Calculated properties

At the AM05 level, antifluorite K2O (space group Fm-3m) shows a Poisson's ratio (Voigt–Reuss–Hill average) of 0.301, a polycrystalline longitudinal sound velocity of 4.394 km s⁻¹, a polycrystalline transverse sound velocity of 2.345 km s⁻¹ and a Debye temperature Θ$_{D}$ from the average sound velocity of 278.8 K.
According to r2SCAN, LiAg3 (space group Pm-3m) has a Poisson's ratio (Voigt–Reuss–Hill average) of 0.346, a polycrystalline longitudinal sound velocity of 3.667 km s⁻¹, a polycrystalline transverse sound velocity of 1.780 km s⁻¹ and a Debye temperature Θ$_{D}$ from the average sound velocity of 233.4 K.
At the r2SCAN level, Ti$_{3}$TaC$_{4}$ (space group Pm$\bar{3}$m) (on the lattice of Hf3TaC4) shows a Poisson's ratio (Voigt–Reuss–Hill average) of 0.155, a polycrystalline longitudinal sound velocity of 7.179 km s⁻¹, a polycrystalline transverse sound velocity of 4.586 km s⁻¹ and a Debye temperature Θ$_{D}$ from the average sound velocity of 654.5 K.
According to BEEF-vdW, Ti7Ni (space group Im-3m) has a Poisson's ratio (Voigt–Reuss–Hill average) of 0.396, a polycrystalline longitudinal sound velocity of 5.424 km s⁻¹, a polycrystalline transverse sound velocity of 2.254 km s⁻¹ and a Debye temperature Θ$_{D}$ from the average sound velocity of 300.3 K.
According to HSE06, W$_{2}$Ta (space group Fd$\bar{3}$m) has a Poisson's ratio (Voigt–Reuss–Hill average) of 0.332, a polycrystalline longitudinal sound velocity of 4.880 km s⁻¹, a polycrystalline transverse sound velocity of 2.450 km s⁻¹ and a Debye temperature Θ$_{D}$ from the average sound velocity of 316.7 K.
According to PBEsol, Ti3NbN (space group Pm-3m) (on the lattice of Hf3NbN) has a Poisson's ratio (Voigt–Reuss–Hill average) of 0.254, a polycrystalline longitudinal sound velocity of 5.312 km s⁻¹, a polycrystalline transverse sound velocity of 3.051 km s⁻¹ and a Debye temperature Θ$_{D}$ from the average sound velocity of 391.8 K.
According to PBEsol, NiSe$_{2}$ (space group Pa$\bar{3}$) has a Poisson's ratio (Voigt–Reuss–Hill average) of 0.306, a polycrystalline longitudinal sound velocity of 4.914 km s⁻¹, a polycrystalline transverse sound velocity of 2.598 km s⁻¹ and a Debye temperature Θ$_{D}$ from the average sound velocity of 339.5 K. When NiSe2 (Pa-3) is measured, the Debye temperature is 297 K (calorimetric, near 0 K, from T^3 law).
At the PBEsol level, CdLa$_{2}$S$_{4}$ (space group Fd$\bar{3}$m) shows a Poisson's ratio (Voigt–Reuss–Hill average) of 0.363, a polycrystalline longitudinal sound velocity of 4.349 km s⁻¹, a polycrystalline transverse sound velocity of 2.014 km s⁻¹ and a Debye temperature Θ$_{D}$ from the average sound velocity of 222.6 K.